Calculated properties

Within DFT-HSE06, the vacancy-carbon pair (V_O–C_O) in monoclinic HfO2 (O sites: CN = 4 to Hf, d_avg = 2.20 Å, and CN = 3 to Hf, d_avg = 2.08 Å, M = 1 μB (q = +3), 0 μB (q = +2), metastable at q = +3) (remark: it has rearranged away from the named sites; one charge is never the lowest (negative U); the host also self-traps holes; such energies were too low in their lab check) is found to have a vertical emission energy for recombination of a valence band hole with the defect in charge state +2 of 0.99 eV and a vertical optical ionization energy, hole to the valence band, initial charge state +3 of 3.06 eV.
Within HISS, a substitutional rhenium impurity at the gallium site (Re_Ga) in monoclinic Ga2O3 (Ga site type: 6 × O at mean 2.00 Å, spin polarization 1 μB at q = +3 and 2 μB at q = +2) (remark: such values missed their lab check) is found to have a photon energy of vertical emission on electron capture at charge +3, if radiative of 2.83 eV and a vertical absorption energy for exciting an electron from the defect at charge +2 to the conduction band of 5.06 eV.